DFT results

DFT (PBE) gives Ni3Pd2Fe4Mn in P4mm, #99 (under uniaxial strain of +2.25% in the [100] direction, other dimensions fixed) a near-Fermi-level density of states (DOS, window half-width ≈ 0.2 eV) of 0.818 states/eV per atom, a spin polarisation near the Fermi level of -58.56 %, a largest single-site spin moment (m_max) of 3.566 μ_B, an E_strain of 5.440 meV per atom and a longitudinal stress in uniaxial tension (+) or compression (−) of 5.848 GPa. WC predicts that TiPbO3 in P4mm, #99 ((100) in-plane biaxial strain of +1.2%) has an E_strain of 2.036 meV per atom and a half-trace of the in-plane stress tensor (compression negative) of 2.178 GPa. SCAN predicts that PdNi3 in Pmmm has a near-Fermi-level density of states (DOS, window half-width ≈ 0.2 eV) of 1.230 states/eV per atom, an average electron speed at the Fermi level of 2.628 10⁵ m/s, a spin polarisation near the Fermi level of -76.78 % and a largest single-site spin moment (m_max) of 0.853 μ_B. MACE-MPA-0 (machine-learned potential) gives Ge2Si3C3Sn2 in R3m, #160 (remark: without LO-TO splitting) an ω_max(Γ) of 665 cm-1.